We ran r2SCAN, from the Fermi surface on Ta2Al3 [C2/m] and found that its mean plasma frequency is 4.07 eV.

When SrCu2Zn3 [P6/mmm] is calculated with r2SCAN, from the Fermi surface, the mean plasma frequency is 6.70 eV.

When the Mn-Ir-Al compound MnIr3Al4 [Pmmm, orthorhombic] is calculated with r2SCAN, from the Fermi surface, the mean plasma frequency is 4.29 eV.

When the Ti-Ir compound TiIr2 [I41/amd, tetragonal] is calculated with r2SCAN, from the Fermi surface, the mean plasma frequency is 4.63 eV.

We ran r2SCAN, from the Fermi surface on the Y-Mg-Al compound Y5MgAl3 [P63/mcm, hexagonal] and found that its mean plasma frequency is 2.17 eV.

We ran r2SCAN, from the Fermi surface on the Mn-Co-Sn compound Mn3Co4Sn [I4/mmm, tetragonal] and found that its mean plasma frequency is 2.84 eV.

When the Mn-Al compound MnAl3 [I4/mmm, tetragonal] is calculated with r2SCAN, from the Fermi surface, the mean plasma frequency is 3.99 eV.

We ran r2SCAN, from the Fermi surface on the Ta-Rh-Al compound TaRh4Al5 [P4/mmm, tetragonal] and found that its mean plasma frequency is 3.81 eV.

We ran r2SCAN, from the Fermi surface on the nickel gallium germanide Ni4Ga3Ge [R3, rhombohedral] and found that its mean plasma frequency is 4.15 eV.